Simulation summary

crystal & system & functional & remark & F-Zr separation in the product between the intended bonding partners [Å] & d_B-O (new bond, product) [Å] \\
\hline
clean m-ZrO2(-111) & ligand transfer O* + BF3 → O-BF2* + F*, which hands F to a top Zr atom (originally bonded to 6 O), 1.33 nm² supercell & r2SCAN+rVV10 & the ligand ends on another atom & 3.83 & 1.33 \\